NiAs-type palladium monotelluride, substitutional vanadium on the Pd site, 1/16 substitution; GGA-PBEsol; substitution energy 0.55 eV
Ti₅NbC₃N₃ in P3m1, substitutional O on the N site (site 3 of 3), 1/12 substitution; GGA-PBEsol; near-Fermi-level density of states (DOS, window half-width ≈ 0.4 eV) 0.335 states/eV per atom
(001)-oriented CaIn₂Ir₄Sn₄ surface in I4̄2m, slab thickness = 14.5 Å; r2SCAN meta-GGA; WF 4.76 eV
Ca4N2ClI in R-3m; HSE06 hybrid DFT; theoretical minimum direct band gap 3.529 eV
Sr₂AuZn₄Ge₃ in C222, substitutional Ca on the Sr site, 1/6 substitution; GGA-PBEsol; near-Fermi-level density of states (DOS, window half-width ≈ 0.4 eV) 0.284 states/eV per atom
ScBiSb₂Se₆ in Cm, two-dimensional crystal, 1 monolayer; r2SCAN+D3(BJ) (remark: doubtful); IP 5.47 eV
TaWMo₅ in I4mm; r2SCAN+SOC; near-Fermi-level density of states (DOS, window half-width ≈ 0.4 eV) 0.447 states/eV per atom
Au₁₄ZnIn in P4/mmm, substitutional Ag on the Au site (site 2 of 5), 1/28 substitution; optB88-vdW; near-Fermi-level density of states (DOS, window half-width ≈ 0.4 eV) 0.312 states/eV per atom
(110)-oriented Y₄Au₅In surface in P4/mmm, slab thickness = 10.0 Å; HSE06 hybrid DFT (remark: doubtful: it includes the strain energy of another functional's geometry); surface energy γ 0.91 J/m2
ordered Fr₄HgAs₁.₅P₀.₅ in Pm; r2SCAN meta-GGA; electron band mass 0.24 m_e
ordered Sc₀.₂Al₀.₈N in I4̄m2, neutral missing Sc atom, simulation box of 50 atoms; r2SCAN+D3(BJ)-ATM; cell spin magnetic moment 3 μB; max. atomic spin moment ms 0.533 μB
bismuth orthosilicate in I4̄3d, substitutional Ir on the Si site, 1/6 substitution; HSE06 hybrid DFT (remark: doubtful: it includes the strain energy of another functional's geometry); substitution energy 9.56 eV
BaCu₂Al₃ in Cmcm, substitutional Zn on the Cu site, 1/8 substitution; r2SCAN meta-GGA; near-Fermi-level density of states (DOS, window half-width ≈ 0.4 eV) 0.249 states/eV per atom
Mo₃Ge₂Si₄ in I4/mmm, substitutional Bi on the Ge site, 10% Bi doping; r2SCAN meta-GGA; a-axis length 3.259 angstrom; cell length c 24.01 angstrom; ⟨d⟩ from the doped site to its 10 NNs 2.779 angstrom; relative change in volume per atom 1.830 %
scheelite gadolinium vanadate; PBEsol+SOC; magnetic moment per atom 1.16 μB per atom
CdSn3Te4 in P4/mmm; DFT-LDA (remark: doubtful); near-Fermi-level density of states (DOS, window half-width ≈ 0.4 eV) 0.212 states/eV per atom